Compound	System	Functional	Remark	Result
β-Ga₂O₃	F_{O}-Li_{Ga}, charge 0, spin 1/2, on the Ga site with 4 O at a mean 1.84 Å and the O site with 3 Ga at a mean 1.91 Å, about C1 symmetry, nucleus: Ga with 4 O at 1.82 to 1.89 Å, 1.89 Å from the atom with the most spin	hybrid DFT (HSE06)	the sign means little, as η is near 1	⁶⁹Ga nuclear quadrupole coupling eQV_zz/h -23.9 MHz; η_EFG 0.90
wurtzite GaN	Fe_{Ga}-P_{N}, charge +1, spin 2, about C3v symmetry, nucleus: Ga with 4 N at 1.92 to 1.98 Å, 2.91 Å from the atom with the most spin, mean of 3 alike	hybrid DFT (HSE06)	may be spin-contaminated	⁶⁹Ga nuclear quadrupole coupling eQV_zz/h 15.8 MHz; η_EFG 0.71; spin density integrated over the atom's Voronoi cell 0.003 electrons; N_s↑ − N_s↓ in the atom's PAW sphere 0.001 electrons; N_d↑ − N_d↓ in the atom's PAW sphere 0.002 electrons